At the r2SCAN-L level, RhPt2Si in C2/m shows a density of states within about 0.2 eV of the Fermi level of 0.737 states/eV per atom.
At the PBEsol level, B2AsN in P-4m2 (pressure: 8 GPa) (remark: without LO-TO splitting) shows a highest zone-center phonon of 861 cm⁻¹.
According to PBEsol, Sn2InAu in P4mm has a volume of 23.3 Å³ per atom.
At the PET-OMAD-S (machine-learned potential) level, ordered Ba0.5Sr0.5MoO4 in Pm shows a lowest optical phonon at the zone centre (negative if imaginary) of 40.12 cm⁻¹.